Crystal, System, Theory, Remark, "O 1s binding energy shift in the initial-state approximation, relative to the O mean in the pristine film [eV]", "Initial-state contribution to the O 1s binding energy shift, referenced to the same atom with no defect present [eV]"
low-density amorphous InGaZnO₄ (4.75 g/cm³), "O atom (bonded to 1 In and 2 Ga; 3.07 Å from the defect) at an O vacancy (charge 0; the missing O was bonded to 2 In and 1 Ga; nearest metals In at 1.5 Å, Ga at 1.9 Å, Zn at 3.0 Å, In at 3.1 Å and Ga at 3.4 Å)", r²SCAN, not checked against measurements; a learned potential made the glass; includes a lasting rearrangement of the glass; with the core hole its sign may differ, -0.15, -0.22
amorphous In-Ga-Zn oxide (In:Ga:Zn = 5:1:6), "O atom (bonded to 2 In and 2 Zn; 2.87 Å from the defect) at interstitial H (charge -1; as H on metal; nearest metals In at 1.8 Å, Zn at 2.2 Å, Zn at 2.5 Å, Zn at 3.2 Å and In at 3.3 Å)", r²SCAN, "not checked against measurements; a learned potential made the glass; usually not the lowest form at this charge; without the cell's charged background, about 0.2 eV higher per unit of positive charge; with the core hole its sign may differ", -0.37, -0.12